First-principles data

Sn impurity at the (11-24) symmetric tilt boundary with [1-100] tilt axis in hexagonal close-packed Ru, Γ = 1/0.65 atoms/nm² / RPBE (remark: the same calculation in r2SCAN missed its lab check) / segregation energy from a substitutional site in bulk Ru (negative if bound) (most stable site): -1.08 eV